formula & space group & case & functional & remark & result \\
\hline
Ti12PtIn3 & P4/mmm & neutral Ti vacancy (site 4 of 5), 32 atoms per supercell & r2SCAN & - & density of states within about 0.4 eV of the Fermi energy 1.303 states/eV per atom \\
Ca2Mg6Y & P6/mmm & (11-20) surface, slab thickness = 13.6 Å & LDA & doubtful & density of states within about 0.2 eV of the Fermi energy 1.045 states/eV per atom \\
BaPbTa2O6 & P4/mmm & - & r2SCAN & - & unit cell dimension a 4.073 Å; lattice parameter c 8.173 Å; D_calc 9.829 g/cm³; mean nearest-neighbor separation 2.206 Å; avg. distance from Ta to its 6 NNs 2.039 Å \\
ordered In0.5Ga0.5S & P6_3mc & - & r2SCAN+D3(BJ) & - & directionally averaged hole effective mass (harmonic mean) 0.400 m_0 \\
Fe2IrRh6 & C2/m & (001) surface, 12.9 Å film & LDA & - & density of states within about 0.2 eV of the Fermi energy 1.453 states/eV per atom; spin polarisation in the vicinity of the Fermi level 10.07 %; maximum atom-resolved spin moment 3.002 μB \\
CdSiPAs & Cc & - & PBEsol & - & V/N 22.3 Å3/atom \\
Ta2NbSbO10 & Pm & - & PBEsol & - & G_VRH 22.87 GPa; E_VRH 52.74 GPa; ω_max(Γ) of the simulation cell 981.2 cm^-1; isotropic Poisson ratio (VRH) 0.153; aggregate compressional wave velocity V_P 3.249 km/s; aggregate shear-wave velocity V_S 2.079 km/s \\
Ni5GeSi & P4/mmm & Sn substituting for Ge, 1 in 4 & HISS & - & density of states within about 0.4 eV of the Fermi energy 0.167 states/eV per atom \\
MnFe & P-6m2 & (11-20) surface, slab thickness = 8.5 Å & r2SCAN & - & magnetic moment 2.89 μ_B/atom \\
GeSi7C7Sn & Cm & - & HSE06 & - & density of states within about 0.4 eV of the Fermi energy 0.067 states/eV per atom \\
MoRh7 & Fm-3m & neutral interstitial C, 32-atom cell, Rh-rich growth conditions & PBEsol & - & formation enthalpy 1.02 eV \\
Bi2SbTe & R-3m & (10-10) surface, slab thickness = 5.3 Å & r2SCAN & doubtful: it includes the strain energy of another functional's geometry & surface energy per unit area 0.20 J m⁻² \\
Co2ZnAl3 & P4/mmm & (110) surface, slab thickness = 4.0 Å & PBEsol+DMFT & - & computed band gap 0.00 eV \\
ordered CdS0.25Se0.75 & Pm & neutral S self-interstitial, 32-site supercell, all Δμ = 0 relative to the elemental phases & HSE06 & doubtful: it includes the strain energy of another functional's geometry & formation enthalpy 1.59 eV \\
Cu2ZnCl4 & I-42m & (101) surface, 14.2 Å film & SOGGA & - & EA 3.94 eV \\
GaS2 & P-1 & two-dimensional (2D) nanosheet, 2 ML & HSE06+D3 & - & E_vac − E_VBM 5.71 eV \\